Calculated properties

When zinc blende AlN with Ga on 16.7% of the cation sites and Gd on 16.7% of the cation sites (stress-free, one quasi-random Al32Ga8Gd8N48 cell) is calculated with DFT (LDA) (remark: the same calculation in HSE06 missed its lab check; 4f levels left out), the calculated band gap (counting any defect levels) is 2.8 eV. We ran HSE06 on r2SCAN+rVV10 geometries on Ge,Sn-codoped polar orthorhombic ZrO2 (Pca2₁) with 3.12% Ge and 3.12% Sn on the cation sites (stress-free, one quasi-random Zr30GeSnO64 cell) (remark: not checked against measurements) and found that its calculated band gap (counting any defect levels) is 5.3 eV. We ran r2SCAN+rVV10 on perovskite-type SrZrO3 in which indium replaces 1 of the zirconium atoms and fluorine replaces 1 of the oxygen atoms in 8 formula units (lowest arrangement found, stress-free, space group P1) (remark: not checked against measurements) and found that its calculated band gap is 4.1 eV. We ran r2SCAN+rVV10 on monoclinic (P21/c) ZrO2 with Ca on 3.12% of the cation sites and W on 3.12% of the cation sites (stress-free, one quasi-random Zr30CaWO64 cell) (remark: not checked against measurements) and found that its calculated band gap (counting any defect levels) is 2.8 eV. We ran HSE06 on r2SCAN+rVV10 geometries on layered hexagonal (held flat) AlN with Ca on 8.33% of the cation sites and Ti on 8.33% of the cation sites (clamped to the wurtzite phase's (0001) plane at +3% biaxial strain, one quasi-random Al40Ca4Ti4N48 cell) (remark: this method missed its lab check) and found that its calculated band gap (counting any defect levels) is 2.2 eV. When tetragonal (P42/nmc) HfO2 with Y on 6.25% of the cation sites and P on 6.25% of the cation sites (stress-free, one quasi-random Hf28Y2P2O64 cell) is calculated with DFT (LDA) (remark: not checked against measurements; the tetragonal cell is distorted, and is tetragonal only on average), the calculated band gap (counting any defect levels) is 4.4 eV. When vacancy-compensated La-doped Pca2₁ HfO2, La on 6.25% of cation sites and vacancies on 1.56% of O sites (clamped to the polar phase's (111) plane at +2% biaxial strain, in its own lowest orientation, one quasi-random Hf30La2O63 cell) is calculated with DFT (r2SCAN) (remark: not checked against measurements), the calculated band gap (counting any defect levels) is 4.1 eV. When monoclinic P21/c HfO2 co-doped with Al (3.12%) and P (3.12%) on the cation sublattice (stress-free, one quasi-random Hf30AlPO64 cell) is calculated with DFT (LDA) (remark: not checked against measurements), the calculated band gap (counting any defect levels) is 3.9 eV. When vacancy-compensated Lu-doped Pca2₁ ZrO2, Lu on 6.25% of cation sites and vacancies on 1.56% of O sites ((111) film at 0% biaxial strain, one quasi-random Zr30Lu2O63 cell, uniform polarization reversal through the tetragonal structure) is calculated with HSE06 on r2SCAN+rVV10 geometries, the calculated band gap (at the transition state) is 5.3 eV. When perovskite SrZrO3 with 1 Al for Zr and 1 Ta for Zr in 8 formula units (lowest arrangement found, stress-free, space group P-1) is calculated with DD-PBE0 on r2SCAN+rVV10 geometries (remark: not checked against measurements), the calculated band gap is 5.2 eV. When Mg+Ta co-substituted GaN in the zinc blende structure (cation site fractions: Mg 16.7%, Ta 8.33%) (stress-free, one quasi-random Ga36Mg8Ta4N48 cell) is calculated with HSE06 on r2SCAN+rVV10 geometries (remark: this method missed its lab check), the calculated band gap (counting any defect levels) is 2.1 eV. When vacancy-compensated La-doped Pca2₁ Hf0.25Zr0.75O2, La on 6.25% of cation sites and vacancies on 1.56% of O sites (stress-free, one quasi-random Zr23Hf7La2O63 cell, uniform polarization reversal through the tetragonal structure) is calculated with HSE06 on r2SCAN+rVV10 geometries, the calculated band gap (at the transition state) is 5.0 eV. We ran DFT (LDA) on Ho-substituted m-phase HfO2 (P21/c) with a Ho cation fraction of 6.25% and a compensating O-vacancy fraction of 1.56% (stress-free, one quasi-random Hf30Ho2O63 cell) (remark: not checked against measurements; 4f levels left out) and found that its calculated band gap (counting any defect levels) is 3.7 eV. We ran PBEsol with spin-orbit coupling on an NbOI2-type monolayer of NbOClBr (Cl and Br on alternate bridges, with the metals paired across Cl) (relaxed from a polar start) (remark: not checked against measurements) and found that its calculated band gap is 0.8 eV. When zinc blende GaN with Mg on 8.33% of the cation sites and Ta on 4.17% of the cation sites (stress-free, one quasi-random Ga42Mg4Ta2N48 cell) is calculated with HSE06 on r2SCAN+rVV10 geometries (remark: this method missed its lab check), the calculated band gap (counting any defect levels) is 2.5 eV. When Mg-Ti co-doped h-BN-like GaN (8.33% Mg, 8.33% Ti of cation sites), constrained to be planar (clamped to the wurtzite phase's (0001) plane at +2% biaxial strain, one quasi-random Ga40Mg4Ti4N48 cell) is calculated with HSE06 on r2SCAN+rVV10 geometries (remark: this method missed its lab check), the calculated band gap (counting any defect levels) is 2.8 eV.